Calculated properties

Q: What does GGA-PBEsol give for Si substituting for Ta at a ⟨100⟩ edge dislocation in Ta (space group No. 229) (b = ⟨100⟩, line direction ⟨011⟩, slip plane (011), defect spacing of 9.3 Å along the line)?
A: The Si nearest-neighbour distance in bulk is 2.82 Å and the q_Löwdin(Si), bulk is -0.32 e.

Task: estimate the HISS result for an O vacancy near the interface of amorphous La2O3 on amorphous HfO2 (3.2 Å into the amorphous HfO2 from interface 2, at a site bonded to 3 Hf) (remark: one site in one model; shallow levels aren't counted; a lower structure may be missing).
Answer: lowest-formation-energy charge state with the Fermi level at the valence band edge of amorphous La2O3 2 e and q(E_F = E_CBM), a-La2O3 -2 e

Q: What does r2SCAN meta-GGA give for a recoiling O atom in HfO2 (monoclinic baddeleyite structure, axes a < b < c, β = 99°, bonded to 3 Hf, 192-atom cell at 0 K, kicked about 3° off [010], 40° from pointing at a bonded neighbour, on a line that passes 1.2 Å from the O atom 2.5 Å ahead, one trajectory after a recoil of 22.6 eV) (remark: not checked against measurements)?
A: The trajectory maximum of E_pot − E_pot(perfect crystal) is 15.69 eV.

Task: estimate the r2SCAN on HSE06 geometries result for the Mo(In)-Al(In) associate in bixbyite In2O3 (S = 1/2 center of charge +2 and roughly C1 symmetry, on one In site coordinated by 6 O at 2.18 Å on average and another by 6 O at 2.19 Å on average).
Answer: summed spin population Σρ(Al) 0.00 electrons, summed spin population Σρ(In) 0.04 electrons, summed spin population Σρ(Mo) 0.81 electrons and summed spin population Σρ(O) 0.15 electrons

Task: estimate the rev-vdW-DF2 on r2SCAN+rVV10 geometries result for the reaction Ga-O + H2O → Ga-OH + H-O of one molecule with one Ga-O bond in InGaZnO4 glass (at one 1.84 Å bond picked for a low transition state and for a low product, with the attacked Ga bonded to 4 O, and the leaving O to 2 Ga and 1 Zn at angles of 111° and 123° to the bond) (remark: the same calculation in r2SCAN+rVV10 missed its lab check on reaction energies; a learned potential made the glass; other bonds change too; the search is unsure in glasses with a metal; the molecule splits at another bond first; the attacked bond doesn't fully break).
Answer: overall reaction energy from the free gas molecule and guest-free glass to the product (negative if downhill) -0.90 eV

Q: What does r2SCAN+rVV10 give for the reaction Hf-N + HCl → Hf-Cl + H-N of one molecule with one Hf-N bond in Hf2Si2O5N2 glass (at one 2.01 Å Hf–N bond selected for a low transition-state energy, attacked Hf coordinated by 3 O and 2 N, leaving N by 4 Hf at 96°, 103° and 151° to that bond) (remark: a learned potential made the glass; other bonds change too; the molecule falls apart with no barrier; the attacked bond doesn't fully break)?
A: The zero-point energy correction to the reaction energy (relative to the free gas and the empty glass) is 0.16 eV.

Q: What does TASK on r2SCAN+rVV10 geometries give for MoS2 (2H polytype, P63/mmc) containing 7.7×10²⁰ Nb atoms per cm³ on 4.17% of its Mo lattice sites (periodically doped bulk layered solid, neutral dopants, cell held at the pristine r2SCAN+rVV10 size and shape, no spin-orbit interaction) (remark: not checked against measurements)?
A: The energy of the conduction valley at K relative to the valley between Γ and K (undoped host) is -0.072 eV and the change on doping in the energy of the conduction valley at K relative to the valley between Γ and K is 0.033 eV.

Q: What does HSE06 hybrid DFT give for Ga on Si's site next to a vacancy of Si in zinc-blende SiGe (space group F-43m) (an ordered alloy, charge 0, spin 1/2, about C1 symmetry, nucleus: Si with 4 Ge at 2.38 to 2.40 Å, 2.4 Å from the atom with the most spin)?
A: The Voronoi atomic spin population ρ is 0.042 electrons, the local s-channel spin population (PAW-sphere projection) is 0.001 electrons, the PAW-sphere p spin population of the atom is 0.010 electrons and the d-orbital spin population in the atom's PAW sphere is 0.004 electrons.